Relaxed structures from a DFT study of O on Si's site at the coherent twin boundary on (111) in Si (Fd-3m)

They can include metastable forms and reference structures, such as a clean host or a free molecule. Learned potentials proposed many of the starting structures, and made any amorphous part.

A guest at one site (OSi287), relaxed in r2SCAN:
288
Lattice="11.5496 -6.6682 0 0 13.3363 0 0 0 37.7546" pbc="T T T"
Si 3.822 -0.009 0.005
Si 7.675 -0.015 -0.001
Si 1.903 3.315 0.005
Si 5.727 3.306 0.04
Si 3.824 6.654 -0.001
Si 9.585 -3.354 2.347
Si 11.521 -0.03 2.344
Si 9.584 3.312 2.35
Si 7.66 6.645 2.35
Si 11.515 6.648 2.339
Si 1.888 9.978 2.347
Si 5.735 9.993 2.344
Si 3.814 -0.013 2.367
Si 7.672 -0.019 2.359
Si 1.896 3.309 2.367
Si 5.699 3.29 2.418
Si 3.82 6.654 2.359
Si 11.513 -4.466 3.121
Si 5.743 -1.124 3.142
Si 9.599 -1.135 3.143
Si 7.66 2.203 3.149
Si 11.512 2.191 3.12
Si 1.898 5.536 3.142
Si 5.738 5.533 3.149
Si 9.592 5.538 3.125
Si 3.816 8.881 3.143
Si 7.653 8.874 3.12
Si 1.888 12.204 3.12
Si 3.761 2.171 3.259
Si 11.477 -4.461 5.471
Si 5.744 -1.115 5.499
Si 9.602 -1.143 5.504
Si 7.653 2.204 5.505
Si 11.503 2.168 5.47
Si 1.906 5.532 5.499
Si 5.735 5.526 5.505
Si 9.596 5.54 5.478
Si 3.811 8.888 5.504
Si 7.628 8.879 5.47
Si 1.874 12.17 5.471
Si 3.69 2.131 5.674
Si 11.509 4.38 6.238
Si 9.547 7.778 6.238
Si 11.539 -2.253 6.287
Si 7.667 -2.239 6.272
Si 5.723 1.101 6.304
Si 9.583 1.079 6.279
Si 3.815 4.406 6.305
Si 7.678 4.433 6.27
Si 1.894 7.759 6.272
Si 5.726 7.76 6.279
Si 3.818 11.12 6.287
Si 1.672 0.966 6.432
O 1.213 0.699 8.033
Si 9.604 -5.537 8.585
Si 7.714 -2.205 8.625
Si 3.812 -2.084 8.641
Si 9.663 1.087 8.631
Si 0.102 4.343 8.641
Si 7.732 4.464 8.62
Si 1.947 7.783 8.625
Si 5.773 7.825 8.631
Si 0.006 11.086 8.585
Si 5.804 1.142 8.651
Si 3.89 4.456 8.652
Si 0.076 0.044 9.096
Si 5.758 -3.26 9.414
Si 9.653 -3.326 9.4
Si 7.727 0.01 9.428
Si 9.648 3.33 9.411
Si 5.828 3.365 9.423
Si 0.056 6.616 9.414
Si 3.872 6.687 9.428
Si 7.708 6.69 9.411
Si 1.946 10.022 9.4
Si 3.852 0.175 9.478
Si 2.078 3.247 9.478
Si 0.124 0.072 11.576
Si 5.806 -3.298 11.785
Si 9.658 -3.316 11.772
Si 3.907 0.047 11.813
Si 7.745 0.024 11.796
Si 1.994 3.361 11.813
Si 5.827 3.364 11.796
Si 9.675 3.366 11.781
Si 0.047 6.678 11.785
Si 3.894 6.695 11.796
Si 7.752 6.696 11.781
Si 1.957 10.022 11.772
Si 9.722 -5.552 12.498
Si 0.052 11.196 12.498
Si 3.876 -2.195 12.57
Si 7.739 -2.2 12.575
Si 1.972 1.139 12.592
Si 5.831 1.147 12.595
Si 9.675 1.138 12.571
Si 0.037 4.455 12.57
Si 3.909 4.476 12.595
Si 7.75 4.474 12.575
Si 1.964 7.802 12.575
Si 5.823 7.81 12.571
Si 9.685 -5.546 14.877
Si 3.881 -2.198 14.927
Si 7.738 -2.204 14.928
Si 1.953 1.127 14.944
Si 5.816 1.137 14.944
Si 9.665 1.134 14.926
Si 0.037 4.46 14.927
Si 3.893 4.468 14.944
Si 7.742 4.47 14.93
Si 1.961 7.803 14.928
Si 5.815 7.804 14.926
Si 0.04 11.16 14.877
Si 7.754 -4.434 15.688
Si 1.956 -1.094 15.718
Si 5.81 -1.093 15.713
Si 9.662 -1.091 15.711
Si 0.031 2.24 15.718
Si 3.883 2.242 15.718
Si 7.742 2.247 15.719
Si 1.959 5.578 15.713
Si 5.817 5.581 15.719
Si 9.669 5.582 15.7
Si 0.037 8.933 15.688
Si 3.887 8.913 15.711
Si 7.739 -4.434 18.054
Si 1.951 -1.097 18.075
Si 5.804 -1.096 18.071
Si 9.655 -1.094 18.07
Si 0.025 2.239 18.075
Si 3.878 2.239 18.074
Si 7.732 2.242 18.075
Si 1.953 5.575 18.071
Si 5.808 5.576 18.075
Si 9.658 5.576 18.063
Si 0.03 8.919 18.054
Si 3.88 8.908 18.07
Si 5.81 -3.323 18.848
Si 0.028 6.693 18.848
Si 9.652 -3.317 18.858
Si 0.028 0.016 18.861
Si 3.877 0.014 18.858
Si 7.728 0.016 18.857
Si 1.951 3.351 18.858
Si 5.803 3.351 18.858
Si 9.656 3.355 18.855
Si 3.878 6.685 18.857
Si 7.733 6.685 18.855
Si 1.953 10.017 18.858
Si 5.799 -3.325 21.21
Si 9.644 -3.322 21.217
Si 0.02 0.012 21.219
Si 3.87 0.011 21.216
Si 7.72 0.012 21.216
Si 1.944 3.346 21.216
Si 5.795 3.346 21.217
Si 9.647 3.348 21.215
Si 0.02 6.684 21.21
Si 3.87 6.68 21.216
Si 7.723 6.681 21.215
Si 1.945 10.013 21.217
Si 9.644 -5.545 22.005
Si 3.871 -2.214 21.999
Si 7.718 -2.212 22.003
Si 1.944 1.122 22.003
Si 5.794 1.122 22.003
Si 9.644 1.124 22.001
Si 0.018 4.46 21.999
Si 3.869 4.457 22.003
Si 7.72 4.457 22.002
Si 1.944 7.79 22.003
Si 5.795 7.79 22.001
Si 0.02 11.125 22.005
Si 9.636 -5.55 24.363
Si 3.862 -2.217 24.36
Si 7.71 -2.216 24.362
Si 1.936 1.118 24.362
Si 5.786 1.118 24.361
Si 9.636 1.118 24.36
Si 0.011 4.453 24.36
Si 3.861 4.452 24.361
Si 7.711 4.452 24.361
Si 1.936 7.786 24.362
Si 5.787 7.786 24.36
Si 0.012 11.12 24.363
Si 7.709 -4.44 25.149
Si 1.936 -1.106 25.148
Si 5.785 -1.106 25.148
Si 9.634 -1.105 25.147
Si 0.01 2.23 25.148
Si 3.86 2.229 25.148
Si 7.71 2.229 25.147
Si 1.935 5.562 25.148
Si 5.785 5.563 25.147
Si 9.635 5.563 25.149
Si 0.01 8.896 25.149
Si 3.86 8.896 25.147
Si 7.701 -4.444 27.505
Si 1.927 -1.11 27.505
Si 5.777 -1.11 27.505
Si 9.627 -1.11 27.505
Si 0.002 2.224 27.505
Si 3.852 2.224 27.505
Si 7.702 2.224 27.505
Si 1.927 5.558 27.505
Si 5.777 5.558 27.505
Si 9.626 5.558 27.505
Si 0.002 8.892 27.505
Si 3.852 8.892 27.505
Si 5.775 -3.333 28.295
Si 9.625 -3.333 28.294
Si 0 0 28.295
Si 3.851 0.001 28.295
Si 7.701 0.001 28.295
Si 1.926 3.334 28.295
Si 5.776 3.335 28.295
Si 9.625 3.335 28.296
Si 0.001 6.668 28.295
Si 3.851 6.669 28.295
Si 7.7 6.669 28.296
Si 1.926 10.003 28.294
Si 9.616 -3.339 30.672
Si 3.84 -0.004 30.673
Si 7.691 -0.005 30.674
Si 11.541 -0.006 30.673
Si 1.916 3.328 30.673
Si 5.766 3.329 30.672
Si 9.615 3.328 30.673
Si 3.841 6.663 30.674
Si 7.69 6.663 30.673
Si 11.538 6.661 30.674
Si 1.916 9.997 30.672
Si 5.765 9.998 30.673
Si 11.539 -4.452 31.462
Si 5.764 -1.115 31.464
Si 9.616 -1.117 31.463
Si 3.841 2.218 31.463
Si 7.689 2.217 31.464
Si 11.54 2.217 31.462
Si 9.611 5.549 31.467
Si 1.916 5.55 31.464
Si 5.764 5.551 31.464
Si 3.84 8.886 31.463
Si 7.689 8.886 31.462
Si 1.914 12.22 31.462
Si 11.531 -4.458 33.818
Si 5.756 -1.119 33.821
Si 9.608 -1.123 33.82
Si 3.833 2.213 33.82
Si 7.68 2.212 33.821
Si 11.532 2.211 33.818
Si 1.908 5.544 33.821
Si 5.755 5.546 33.821
Si 9.599 5.542 33.826
Si 3.831 8.883 33.82
Si 7.68 8.881 33.818
Si 1.905 12.216 33.818
Si 7.68 -2.232 34.604
Si 11.533 -2.237 34.606
Si 1.907 1.101 34.604
Si 5.756 1.102 34.611
Si 9.606 1.1 34.604
Si 3.832 4.434 34.611
Si 7.671 4.429 34.62
Si 11.529 4.433 34.603
Si 1.907 7.768 34.604
Si 5.755 7.769 34.604
Si 9.603 7.768 34.603
Si 3.829 11.106 34.606
Si 7.672 -2.235 36.961
Si 11.526 -2.244 36.965
Si 1.9 1.097 36.962
Si 5.747 1.097 36.972
Si 9.599 1.094 36.962
Si 3.824 4.429 36.972
Si 7.655 4.42 36.984
Si 11.519 4.428 36.961
Si 1.9 7.762 36.961
Si 5.747 7.766 36.962
Si 9.594 7.762 36.961
Si 3.819 11.105 36.965
Si 9.595 -3.35 37.745
Si 11.524 -0.021 37.743
Si 9.593 3.316 37.749
Si 7.668 6.65 37.749
Si 11.522 6.653 37.739
Si 1.896 9.985 37.745
Si 5.743 9.991 37.743

A guest at one site (OSi287), relaxed in r2SCAN:
288
Lattice="11.5496 -6.6682 0 0 13.3363 0 0 0 37.7546" pbc="T T T"
Si 9.653 -3.379 0.046
Si 3.846 -0.023 0.01
Si 7.702 -0.029 0.002
Si 5.747 3.289 0.046
Si 9.619 3.308 0.003
Si 7.698 6.639 0.002
Si 5.781 9.976 0.003
Si 0.004 13.313 0.01
Si 11.547 -0.029 2.348
Si 3.853 6.639 2.349
Si 1.925 9.959 2.346
Si 9.678 -3.396 2.428
Si 3.825 -0.038 2.37
Si 7.7 -0.035 2.357
Si 1.925 3.313 2.353
Si 5.722 3.272 2.428
Si 9.614 3.31 2.36
Si 7.699 6.633 2.358
Si 5.785 9.978 2.36
Si 0.025 13.298 2.371
Si 5.768 -1.131 3.14
Si 9.631 -1.149 3.141
Si 7.686 2.19 3.146
Si 11.542 2.192 3.131
Si 1.925 5.538 3.139
Si 5.769 5.519 3.142
Si 9.631 5.537 3.14
Si 3.857 8.86 3.131
Si 7.714 8.858 3.146
Si 0.091 2.155 3.249
Si 3.76 2.155 3.248
Si 1.925 12.161 3.162
Si 7.777 -4.47 5.495
Si 1.926 -1.079 5.492
Si 5.752 -1.134 5.494
Si 9.625 -1.144 5.491
Si 7.622 2.198 5.495
Si 11.523 2.205 5.482
Si 5.775 5.523 5.492
Si 9.648 5.535 5.494
Si 1.925 5.575 5.496
Si 3.875 8.873 5.482
Si 0.261 2.186 5.648
Si 3.587 2.184 5.647
Si 0.035 11.098 6.235
Si 3.816 11.097 6.235
Si 9.759 -5.574 6.283
Si 7.696 -2.238 6.268
Si 5.64 1.094 6.283
Si 9.585 1.087 6.27
Si 0.025 4.446 6.291
Si 3.824 4.443 6.291
Si 7.704 4.429 6.268
Si 1.925 7.792 6.265
Si 5.813 7.755 6.27
O 1.922 1.816 6.538
Si 1.924 1.265 8.343
Si 9.623 -5.541 8.62
Si 3.842 -2.202 8.582
Si 7.704 -2.206 8.618
Si 11.545 -2.175 8.635
Si 5.775 1.127 8.62
Si 9.618 1.14 8.62
Si 3.853 4.493 8.635
Si 7.694 4.462 8.618
Si 1.924 7.805 8.618
Si 5.78 7.809 8.62
Si 0.006 11.134 8.582
Si 0.059 0.058 9.27
Si 3.789 0.058 9.27
Si 5.77 -3.298 9.398
Si 9.629 -3.313 9.404
Si 7.701 0.017 9.406
Si 11.544 0.043 9.415
Si 1.924 3.38 9.387
Si 5.769 3.355 9.404
Si 9.628 3.37 9.398
Si 3.855 6.71 9.415
Si 7.698 6.685 9.405
Si 1.924 10.03 9.394
Si 0.036 0.042 11.69
Si 3.813 0.042 11.69
Si 5.77 -3.307 11.772
Si 9.623 -3.311 11.777
Si 7.695 0.022 11.778
Si 11.547 0.027 11.786
Si 1.925 3.35 11.766
Si 5.776 3.357 11.777
Si 9.628 3.361 11.772
Si 3.851 6.695 11.786
Si 7.703 6.691 11.777
Si 1.924 10.022 11.767
Si 9.647 -5.543 12.532
Si 3.842 -2.179 12.53
Si 5.751 1.125 12.532
Si 0.006 11.157 12.53
Si 7.696 -2.201 12.565
Si 1.924 1.137 12.556
Si 9.62 1.138 12.567
Si 0.001 4.467 12.56
Si 3.848 4.467 12.56
Si 7.702 4.467 12.565
Si 1.924 7.804 12.57
Si 5.778 7.806 12.567
Si 9.637 -5.545 14.898
Si 3.848 -2.191 14.896
Si 7.7 -2.205 14.919
Si 1.925 1.129 14.915
Si 5.762 1.123 14.898
Si 9.622 1.132 14.921
Si 0.002 4.463 14.918
Si 3.847 4.463 14.917
Si 7.699 4.463 14.919
Si 1.925 7.801 14.922
Si 5.777 7.8 14.921
Si 0.001 11.145 14.896
Si 7.709 -4.432 15.695
Si 1.925 -1.092 15.7
Si 5.772 -1.094 15.7
Si 9.625 -1.093 15.703
Si 0.001 2.239 15.701
Si 3.848 2.239 15.701
Si 7.689 2.236 15.695
Si 11.548 2.251 15.695
Si 1.925 5.576 15.707
Si 5.773 5.575 15.703
Si 9.627 5.574 15.7
Si 3.85 8.919 15.695
Si 7.705 -4.435 18.057
Si 1.925 -1.099 18.061
Si 5.774 -1.099 18.06
Si 9.625 -1.099 18.063
Si 0 2.234 18.062
Si 3.849 2.234 18.062
Si 7.694 2.233 18.057
Si 1.925 5.57 18.065
Si 5.774 5.569 18.063
Si 9.626 5.569 18.06
Si -0.001 8.909 18.056
Si 3.85 8.909 18.056
Si 5.778 -3.324 18.845
Si 7.699 0.011 18.849
Si 9.621 3.345 18.845
Si 0 6.684 18.847
Si 3.85 6.684 18.847
Si 7.7 6.679 18.849
Si 1.925 10.015 18.85
Si 9.626 -3.323 18.851
Si 0 0.011 18.85
Si 3.849 0.011 18.85
Si 1.925 3.345 18.85
Si 5.773 3.345 18.851
Si 5.776 -3.329 21.207
Si 9.625 -3.328 21.21
Si 0 0.005 21.21
Si 3.85 0.005 21.21
Si 7.699 0.006 21.209
Si 1.925 3.339 21.21
Si 5.774 3.34 21.21
Si 9.623 3.339 21.207
Si 0 6.676 21.208
Si 3.85 6.676 21.208
Si 7.7 6.674 21.209
Si 1.925 10.008 21.21
Si 9.625 -5.552 21.998
Si 3.851 -2.219 21.997
Si 7.7 -2.218 21.998
Si 1.925 1.116 21.999
Si 5.775 1.116 21.998
Si 9.624 1.116 21.998
Si 0 4.451 21.997
Si 3.849 4.451 21.997
Si 7.699 4.45 21.998
Si 1.925 7.785 21.998
Si 5.775 7.785 21.998
Si -0.001 11.118 21.997
Si 9.625 -5.558 24.358
Si 3.85 -2.224 24.358
Si 7.7 -2.224 24.358
Si 1.925 1.11 24.359
Si 5.775 1.11 24.358
Si 9.625 1.111 24.358
Si 0 4.445 24.358
Si 3.85 4.445 24.358
Si 7.7 4.444 24.358
Si 1.925 7.779 24.359
Si 5.775 7.779 24.358
Si 0 11.112 24.358
Si 5.775 -1.113 25.146
Si 9.625 -1.113 25.146
Si 0 2.221 25.146
Si 3.85 2.221 25.146
Si 7.7 2.221 25.146
Si 1.925 5.555 25.146
Si 5.775 5.555 25.146
Si 9.625 5.555 25.146
Si 0 8.889 25.146
Si 3.85 8.889 25.146
Si 7.7 8.889 25.146
Si 1.925 12.223 25.146
Si 5.776 -1.119 27.505
Si 9.625 -1.118 27.504
Si 0 2.214 27.505
Si 3.851 2.214 27.505
Si 7.7 2.215 27.505
Si 1.925 5.549 27.505
Si 5.775 5.55 27.504
Si 9.625 5.549 27.505
Si 0 8.884 27.505
Si 3.851 8.884 27.505
Si 7.7 8.883 27.505
Si 1.925 12.218 27.505
Si 9.625 -3.342 28.295
Si 3.851 -0.01 28.298
Si 7.7 -0.008 28.297
Si 1.925 3.325 28.294
Si 5.775 3.326 28.295
Si 9.624 3.326 28.297
Si 0 6.66 28.296
Si 3.85 6.66 28.296
Si 7.7 6.66 28.297
Si 1.925 9.994 28.296
Si 5.776 9.994 28.297
Si -0.001 13.327 28.298
Si 9.625 -3.349 30.674
Si 3.853 -0.018 30.678
Si 7.7 -0.015 30.676
Si 1.925 3.316 30.673
Si 5.775 3.319 30.674
Si 9.624 3.319 30.676
Si 0 6.653 30.676
Si 3.85 6.653 30.676
Si 7.7 6.653 30.676
Si 11.547 6.65 30.678
Si 1.925 9.987 30.674
Si 5.776 9.987 30.676
Si 5.779 -1.129 31.474
Si 9.625 -1.128 31.466
Si 0 2.206 31.464
Si 3.851 2.206 31.464
Si 7.699 2.207 31.467
Si 1.926 5.538 31.464
Si 5.775 5.54 31.466
Si 9.621 5.539 31.474
Si 0 8.876 31.466
Si 3.851 8.876 31.466
Si 7.701 8.875 31.467
Si 1.925 12.208 31.467
Si 5.782 -1.136 33.836
Si 9.626 -1.133 33.824
Si -0.001 2.199 33.822
Si 3.851 2.199 33.822
Si 7.697 2.201 33.825
Si 1.925 5.531 33.822
Si 5.774 5.535 33.824
Si 9.618 5.532 33.836
Si 0 8.871 33.823
Si 3.851 8.871 33.823
Si 7.702 8.869 33.825
Si 1.925 12.203 33.825
Si 7.711 -2.25 34.627
Si 1.925 1.089 34.607
Si 5.775 1.089 34.615
Si 9.624 1.09 34.609
Si -0.001 4.42 34.61
Si 3.851 4.42 34.61
Si 7.689 4.418 34.627
Si 1.925 7.754 34.602
Si 5.776 7.758 34.609
Si 9.626 7.757 34.615
Si -0.001 11.093 34.615
Si 3.852 11.093 34.615
Si 7.721 -2.26 36.995
Si 1.925 1.084 36.966
Si 5.771 1.08 36.976
Si 9.623 1.086 36.967
Si 0 4.415 36.97
Si 3.85 4.415 36.97
Si 7.678 4.408 36.995
Si 1.925 7.749 36.958
Si 9.628 7.748 36.976
Si 5.776 7.754 36.967
Si -0.001 11.088 36.975
Si 3.851 11.088 36.975
Si 0 6.64 37.747
Si 3.851 6.64 37.747
Si 1.925 9.967 37.747
Si 1.925 3.306 37.751

A guest at one site (OSi287), relaxed in r2SCAN:
288
Lattice="11.5496 -6.6682 0 0 13.3363 0 0 0 37.7546" pbc="T T T"
Si 5.755 -3.317 0.004
Si 7.679 0.011 0.003
Si 1.912 3.341 0.008
Si 9.599 3.343 0.004
Si 7.677 6.677 0
Si 1.906 10.017 0
Si 3.832 0.059 0.084
Si 5.715 3.319 0.084
Si 11.534 -6.655 2.35
Si 9.584 -3.318 2.342
Si 11.514 0.026 2.342
Si 3.83 6.675 2.35
Si 5.749 -3.312 2.358
Si 7.674 0.014 2.358
Si 9.592 3.344 2.358
Si 1.884 3.357 2.37
Si 7.684 6.68 2.352
Si 1.907 10.009 2.352
Si 3.828 0.082 2.485
Si 5.693 3.311 2.485
Si 11.506 -4.425 3.117
Si 1.91 -1.104 3.132
Si 9.6 -1.098 3.134
Si 11.527 2.242 3.136
Si 1.885 5.584 3.116
Si 5.761 5.565 3.132
Si 9.612 5.567 3.132
Si 3.833 8.896 3.132
Si 7.672 8.9 3.136
Si 5.759 -1.094 3.17
Si 7.676 2.227 3.169
Si 3.716 2.301 3.414
O 3.235 2.58 5.22
Si 5.807 -1.089 5.518
Si 9.612 -1.105 5.489
Si 2.007 -1.003 5.472
Si 0.013 2.243 5.463
Si 7.693 2.182 5.518
Si 5.721 5.431 5.471
Si 1.911 5.535 5.463
Si 9.636 5.544 5.485
Si 7.701 8.845 5.487
Si 0.04 8.913 5.487
Si 3.865 8.887 5.485
Si 2.088 1.319 6.11
Si 3.75 4.201 6.108
Si 7.701 -2.254 6.273
Si 3.881 -2.214 6.259
Si 11.532 -2.214 6.257
Si 5.742 1.128 6.259
Si 9.652 1.125 6.273
Si 7.706 4.412 6.258
Si 5.756 7.7 6.26
Si 1.953 7.763 6.262
Si 9.653 7.761 6.262
Si 0.06 11.168 6.26
Si 2.028 1.155 8.507
Si 3.862 4.332 8.506
Si 9.66 -5.572 8.61
Si 3.87 -2.227 8.611
Si 7.721 -2.245 8.622
Si 5.829 1.079 8.589
Si 9.654 1.102 8.622
Si 0.014 4.436 8.612
Si 7.712 4.428 8.611
Si 1.955 7.754 8.61
Si 5.796 7.751 8.607
Si 0.035 11.107 8.607
Si 0.08 0.013 9.328
Si 3.877 6.59 9.327
Si 9.647 -3.352 9.405
Si 3.896 0.002 9.386
Si 7.736 -0.022 9.411
Si 1.941 3.324 9.403
Si 5.795 3.292 9.386
Si 9.649 3.331 9.397
Si 7.731 6.649 9.397
Si 0.026 6.656 9.405
Si 1.957 9.983 9.397
Si 5.788 9.981 9.397
Si 0.048 0 11.728
Si 3.873 6.625 11.728
Si 9.647 -3.348 11.779
Si 3.872 -0.008 11.765
Si 7.728 -0.017 11.783
Si 1.948 3.32 11.778
Si 5.792 3.317 11.765
Si 9.648 3.326 11.773
Si 0.022 6.655 11.779
Si 7.727 6.655 11.772
Si 1.949 9.984 11.772
Si 5.793 9.984 11.773
Si 9.662 -5.576 12.547
Si 1.959 7.755 12.547
Si 5.788 7.755 12.545
Si 0.027 11.112 12.545
Si 3.87 -2.233 12.559
Si 7.719 -2.241 12.568
Si 1.953 1.1 12.565
Si 5.799 1.096 12.561
Si 9.649 1.102 12.568
Si 0.022 4.432 12.567
Si 3.873 4.425 12.565
Si 7.717 4.431 12.559
Si 9.65 -5.573 14.909
Si 3.868 -2.232 14.917
Si 7.717 -2.237 14.923
Si 1.944 1.101 14.922
Si 5.794 1.1 14.919
Si 9.645 1.103 14.923
Si 0.019 4.434 14.923
Si 3.868 4.433 14.922
Si 7.716 4.433 14.917
Si 1.951 7.764 14.909
Si 5.788 7.763 14.908
Si 0.02 11.109 14.908
Si 1.943 -1.122 15.707
Si 5.792 -1.122 15.707
Si 9.642 -1.122 15.707
Si 0.018 2.211 15.708
Si 3.869 2.211 15.708
Si 7.717 2.212 15.707
Si 1.943 5.546 15.708
Si 5.792 5.545 15.707
Si 9.643 5.544 15.703
Si 0.024 8.883 15.695
Si 3.869 8.88 15.703
Si 7.718 8.873 15.695
Si 1.938 -1.119 18.067
Si 5.788 -1.12 18.067
Si 9.638 -1.119 18.066
Si 0.013 2.214 18.067
Si 3.863 2.215 18.068
Si 7.713 2.215 18.067
Si 1.939 5.549 18.067
Si 5.788 5.549 18.067
Si 9.638 5.548 18.064
Si 0.017 8.885 18.059
Si 3.864 8.883 18.064
Si 7.713 8.879 18.059
Si 5.789 -3.343 18.851
Si 9.635 -3.343 18.852
Si 3.862 -0.008 18.855
Si 7.712 -0.008 18.855
Si 1.937 3.327 18.855
Si 5.787 3.327 18.856
Si 9.639 3.326 18.851
Si 0.013 6.662 18.852
Si 3.863 6.661 18.855
Si 7.713 6.659 18.854
Si 1.939 9.994 18.854
Si 0.012 13.328 18.855
Si 5.784 -3.34 21.213
Si 9.632 -3.339 21.213
Si 0.007 -0.005 21.215
Si 3.858 -0.005 21.215
Si 7.708 -0.005 21.215
Si 1.933 3.329 21.215
Si 5.783 3.33 21.215
Si 9.634 3.329 21.213
Si 0.008 6.664 21.213
Si 3.858 6.664 21.215
Si 7.708 6.663 21.214
Si 1.933 9.997 21.214
Si 9.632 -5.561 22.003
Si 3.858 -2.228 22.003
Si 7.707 -2.227 22.003
Si 1.932 1.107 22.003
Si 5.782 1.107 22.003
Si 9.632 1.107 22.003
Si 0.006 4.441 22.002
Si 3.857 4.441 22.003
Si 7.708 4.441 22.003
Si 1.932 7.775 22.003
Si 5.782 7.775 22.003
Si 0.007 11.109 22.003
Si 9.627 -5.558 24.364
Si 3.852 -2.224 24.364
Si 7.702 -2.224 24.363
Si 1.927 1.11 24.363
Si 5.777 1.11 24.363
Si 9.627 1.11 24.363
Si 0.002 4.444 24.364
Si 3.852 4.444 24.363
Si 7.702 4.444 24.364
Si 1.927 7.778 24.364
Si 5.777 7.778 24.363
Si 0.002 11.112 24.363
Si 7.701 -4.447 25.152
Si 1.926 -1.113 25.152
Si 5.777 -1.112 25.151
Si 9.626 -1.112 25.152
Si 0.002 2.221 25.152
Si 3.851 2.222 25.151
Si 7.701 2.221 25.151
Si 1.927 5.556 25.152
Si 5.776 5.556 25.152
Si 9.627 5.556 25.152
Si 0.002 8.89 25.152
Si 3.852 8.89 25.152
Si 7.697 -4.444 27.511
Si 11.547 -4.445 27.511
Si 1.921 -1.109 27.51
Si 5.772 -1.109 27.509
Si 9.621 -1.109 27.51
Si 3.847 2.225 27.509
Si 7.696 2.224 27.509
Si 11.547 2.225 27.511
Si 1.923 5.559 27.511
Si 5.771 5.56 27.51
Si 9.622 5.558 27.51
Si 3.847 8.893 27.51
Si 5.771 -3.331 28.302
Si 9.621 -3.332 28.301
Si 3.845 0.002 28.3
Si 7.695 0.002 28.303
Si 11.546 0.002 28.301
Si 1.921 3.336 28.3
Si 5.77 3.337 28.3
Si 9.62 3.336 28.302
Si 3.846 6.672 28.305
Si 7.696 6.67 28.301
Si 11.544 6.669 28.305
Si 1.922 10.005 28.301
Si 5.765 -3.326 30.681
Si 9.616 -3.329 30.68
Si 3.839 0.006 30.678
Si 7.689 0.006 30.682
Si 11.541 0.005 30.68
Si 1.916 3.339 30.679
Si 5.764 3.34 30.678
Si 9.613 3.339 30.681
Si 3.841 6.679 30.687
Si 7.689 6.673 30.68
Si 11.536 6.671 30.687
Si 1.915 10.009 30.68
Si 7.689 -4.439 31.468
Si 11.541 -4.44 31.473
Si 1.915 -1.105 31.473
Si 5.762 -1.103 31.473
Si 9.616 -1.106 31.47
Si 3.84 2.229 31.469
Si 7.686 2.23 31.473
Si 11.539 2.229 31.468
Si 1.916 5.562 31.473
Si 5.765 5.562 31.473
Si 9.608 5.559 31.48
Si 3.84 8.905 31.48
Si 7.684 -4.436 33.824
Si 11.537 -4.439 33.831
Si 1.909 -1.102 33.831
Si 5.757 -1.098 33.832
Si 9.611 -1.104 33.827
Si 3.835 2.231 33.827
Si 7.679 2.231 33.832
Si 11.534 2.231 33.824
Si 1.913 5.564 33.831
Si 5.758 5.565 33.831
Si 9.597 5.557 33.842
Si 3.835 8.914 33.842
Si 3.834 -2.194 34.643
Si 7.682 -2.212 34.608
Si 11.537 -2.216 34.617
Si 1.914 1.119 34.619
Si 5.755 1.123 34.626
Si 9.607 1.121 34.608
Si 7.667 4.445 34.643
Si 3.838 4.45 34.619
Si 11.532 4.453 34.613
Si 1.911 7.79 34.61
Si 5.759 7.791 34.613
Si 9.608 7.786 34.61
Si 3.83 -2.177 37.015
Si 7.677 -2.209 36.963
Si 11.531 -2.213 36.978
Si 1.911 1.123 36.981
Si 5.75 1.125 36.99
Si 9.6 1.123 36.963
Si 7.65 4.439 37.015
Si 3.832 4.451 36.981
Si 11.526 4.454 36.97
Si 1.908 7.794 36.966
Si 5.755 7.795 36.97
Si 9.603 7.787 36.966
Si 9.599 -3.323 37.745
Si 11.527 0.017 37.745
Si 11.531 -6.658 37.751
Si 3.831 6.679 37.75
